Simulation summary

Task: estimate the r²SCAN result for TaRu3 [Pm-3m].
Answer: F_vib including zero-point energy at 50 K 27 meV atom⁻¹, F_vib including zero-point energy at 100 K 24 meV atom⁻¹, F_vib including zero-point energy at 200 K 4 meV atom⁻¹, F_vib including zero-point energy at 298 K -27 meV atom⁻¹, F_vib including zero-point energy at 600 K -166 meV atom⁻¹ and F_vib including zero-point energy at 1000 K -410 meV atom⁻¹

Task: estimate the r²SCAN result for D011 nickel trialuminide.
Answer: F_vib including zero-point energy at 50 K 46 meV atom⁻¹, F_vib including zero-point energy at 100 K 44 meV atom⁻¹, F_vib including zero-point energy at 200 K 33 meV atom⁻¹, F_vib including zero-point energy at 298 K 13 meV atom⁻¹, F_vib including zero-point energy at 600 K -90 meV atom⁻¹ and F_vib including zero-point energy at 1000 K -285 meV atom⁻¹

Q: What does r2SCAN+U give for monoclinic iron(III) phosphate?
A: The F_vib including zero-point energy at 50 K is 91 meV atom⁻¹, the F_vib including zero-point energy at 100 K is 89 meV atom⁻¹, the F_vib including zero-point energy at 200 K is 81 meV atom⁻¹, the F_vib including zero-point energy at 298 K is 67 meV atom⁻¹, the F_vib including zero-point energy at 600 K is -7 meV atom⁻¹ and the F_vib including zero-point energy at 1000 K is -157 meV atom⁻¹.

Task: estimate the r²SCAN result for BiIn2IrO8 [Cmmm].
Answer: F_vib including zero-point energy at 50 K 65 meV atom⁻¹, F_vib including zero-point energy at 100 K 63 meV atom⁻¹, F_vib including zero-point energy at 200 K 53 meV atom⁻¹, F_vib including zero-point energy at 298 K 36 meV atom⁻¹, F_vib including zero-point energy at 600 K -54 meV atom⁻¹ and F_vib including zero-point energy at 1000 K -228 meV atom⁻¹